When tetragonal SrAuIn3 intermetallic [I4mm, no. 107] is calculated with r2SCAN meta-GGA, the superconducting critical temperature Tc at μ* = 0.10 is 0.58 K and the superconducting critical temperature Tc at μ* = 0.16 is 0.12 K.
When tetragonal Ir4SiP [P4/mmm, no. 123] is calculated with PBEsol + spin-orbit coupling, the superconducting critical temperature Tc at μ* = 0.10 is 0.75 K and the superconducting critical temperature Tc at μ* = 0.16 is 0.11 K.
When cubic strontium platinum germanide SrPtGe [P213, no. 198] is calculated with PBEsol + spin-orbit coupling, the superconducting critical temperature Tc at μ* = 0.10 is 0.00 K and the superconducting critical temperature Tc at μ* = 0.16 is 0.00 K.
When monoclinic nickel palladium silicide NiPd3Si4 [P21/m, no. 11] is calculated with r2SCAN meta-GGA, the superconducting critical temperature Tc at μ* = 0.10 is 0.30 K and the superconducting critical temperature Tc at μ* = 0.16 is 0.00 K.
We ran PBEsol + spin-orbit coupling on cubic molybdenum antimonide [Im-3m, no. 229] and found that its superconducting critical temperature Tc at μ* = 0.10 is 9.3 K and its superconducting critical temperature Tc at μ* = 0.16 is 5.9 K.
When B1 cadmium telluride is calculated with PBEsol + spin-orbit coupling, the superconducting critical temperature Tc at μ* = 0.10 is 5.3 K and the superconducting critical temperature Tc at μ* = 0.16 is 3.6 K.
When CaHg2 [P6/mmm] is calculated with r2SCAN meta-GGA, the superconducting critical temperature Tc at μ* = 0.10 is 0.58 K and the superconducting critical temperature Tc at μ* = 0.16 is 0.16 K.
When hexagonal niobium sulfide Nb3S4 [P63/m, no. 176] is calculated with r2SCAN meta-GGA, the superconducting critical temperature Tc at μ* = 0.10 is 9.6 K and the superconducting critical temperature Tc at μ* = 0.16 is 5.6 K.
When orthorhombic Sr2PdPt2 intermetallic [Immm, no. 71] is calculated with PBEsol + spin-orbit coupling, the superconducting critical temperature Tc at μ* = 0.10 is 0.00 K and the superconducting critical temperature Tc at μ* = 0.16 is 0.00 K.
We ran PBEsol + spin-orbit coupling on tetragonal MgAgAu2 intermetallic [I4/mmm, no. 139] and found that its superconducting critical temperature Tc at μ* = 0.10 is 0.00 K and its superconducting critical temperature Tc at μ* = 0.16 is 0.00 K.
We ran r2SCAN meta-GGA on tetragonal NbPd4 intermetallic [I4/m, no. 87] and found that its superconducting critical temperature Tc at μ* = 0.10 is 0.00 K and its superconducting critical temperature Tc at μ* = 0.16 is 0.00 K.
When body-centered cubic tantalum is calculated with PBEsol + spin-orbit coupling, the superconducting critical temperature Tc at μ* = 0.10 is 9.4 K and the superconducting critical temperature Tc at μ* = 0.16 is 6.2 K.
When cubic lanthanum tin oxide La3SnO [Pm-3m, no. 221] is calculated with r2SCAN meta-GGA, the superconducting critical temperature Tc at μ* = 0.10 is 5.4 K and the superconducting critical temperature Tc at μ* = 0.16 is 3.1 K.
When 1T-zirconium ditelluride is calculated with PBEsol + spin-orbit coupling, the superconducting critical temperature Tc at μ* = 0.10 is 0.36 K and the superconducting critical temperature Tc at μ* = 0.16 is 0.00 K.
When trigonal mercury antimonide HgSb2 [P-3m1, no. 164] is calculated with PBEsol + spin-orbit coupling, the superconducting critical temperature Tc at μ* = 0.10 is 2.8 K and the superconducting critical temperature Tc at μ* = 0.16 is 1.5 K.
When hexagonal La7Pd3 intermetallic [P63mc, no. 186] is calculated with r2SCAN meta-GGA, the superconducting critical temperature Tc at μ* = 0.10 is 3.8 K and the superconducting critical temperature Tc at μ* = 0.16 is 2.3 K.
We ran PBEsol + spin-orbit coupling on tetragonal ScZrBi intermetallic [P4/nmm, no. 129] and found that its superconducting critical temperature Tc at μ* = 0.10 is 1.1 K and its superconducting critical temperature Tc at μ* = 0.16 is 0.25 K.
We ran PBEsol + spin-orbit coupling on hexagonal Hf3Rh2In3 intermetallic [P-62m, no. 189] and found that its superconducting critical temperature Tc at μ* = 0.10 is 0.19 K and its superconducting critical temperature Tc at μ* = 0.16 is 0.00 K.
We ran r2SCAN meta-GGA on orthorhombic YPdZn intermetallic [Pnma, no. 62] and found that its superconducting critical temperature Tc at μ* = 0.10 is 0.36 K and its superconducting critical temperature Tc at μ* = 0.16 is 0.00 K.
We ran PBEsol + spin-orbit coupling on tetragonal SrAuAl6 intermetallic [P4/mmm, no. 123] and found that its superconducting critical temperature Tc at μ* = 0.10 is 0.00 K and its superconducting critical temperature Tc at μ* = 0.16 is 0.00 K.
When LaZnGa6 [P4/mmm] is calculated with r2SCAN meta-GGA, the superconducting critical temperature Tc at μ* = 0.10 is 1.2 K and the superconducting critical temperature Tc at μ* = 0.16 is 0.36 K.
We ran PBEsol + spin-orbit coupling on tetragonal barium palladium platinum antimonide BaPdPtSb2 [I4/mmm, no. 139] and found that its superconducting critical temperature Tc at μ* = 0.10 is 1.1 K and its superconducting critical temperature Tc at μ* = 0.16 is 0.33 K.
When tetragonal CaGa2Al2 intermetallic [I4/mmm, no. 139] is calculated with r2SCAN meta-GGA, the superconducting critical temperature Tc at μ* = 0.10 is 1.8 K and the superconducting critical temperature Tc at μ* = 0.16 is 0.53 K.
When tetragonal CaScPt2 intermetallic [P4/mmm, no. 123] is calculated with r2SCAN meta-GGA, the superconducting critical temperature Tc at μ* = 0.10 is 0.00 K and the superconducting critical temperature Tc at μ* = 0.16 is 0.00 K.
We ran r2SCAN meta-GGA on half-Heusler MgCuSn and found that its superconducting critical temperature Tc at μ* = 0.10 is 0.00 K and its superconducting critical temperature Tc at μ* = 0.16 is 0.00 K.
We ran PBEsol + spin-orbit coupling on tetragonal platinum germanide Pt2Ge [I4/mmm, no. 139] and found that its superconducting critical temperature Tc at μ* = 0.10 is 0.00 K and its superconducting critical temperature Tc at μ* = 0.16 is 0.00 K.
We ran r2SCAN meta-GGA on orthorhombic ordered ScSe0.25S0.75 [Cmmm, no. 65] and found that its superconducting critical temperature Tc at μ* = 0.10 is 3.0 K and its superconducting critical temperature Tc at μ* = 0.16 is 1.0 K.
We ran PBEsol + spin-orbit coupling on tetragonal CaYPt2 intermetallic [P4/mmm, no. 123] and found that its superconducting critical temperature Tc at μ* = 0.10 is 0.00 K and its superconducting critical temperature Tc at μ* = 0.16 is 0.00 K.
We ran r2SCAN meta-GGA on rhombohedral trinickel diselenide [R32, no. 155] and found that its superconducting critical temperature Tc at μ* = 0.10 is 0.00 K and its superconducting critical temperature Tc at μ* = 0.16 is 0.00 K.
When monoclinic nickel platinum silicide NiPtSi2 [P21/m, no. 11] is calculated with PBEsol + spin-orbit coupling, the superconducting critical temperature Tc at μ* = 0.10 is 0.73 K and the superconducting critical temperature Tc at μ* = 0.16 is 0.00 K.
We ran PBEsol + spin-orbit coupling on hexagonal Sc3PtGa5 intermetallic [P-62m, no. 189] and found that its superconducting critical temperature Tc at μ* = 0.10 is 0.00 K and its superconducting critical temperature Tc at μ* = 0.16 is 0.00 K.
We ran r2SCAN meta-GGA on Sr3Rh8B6 [Fmmm] and found that its superconducting critical temperature Tc at μ* = 0.10 is 0.00 K and its superconducting critical temperature Tc at μ* = 0.16 is 0.00 K.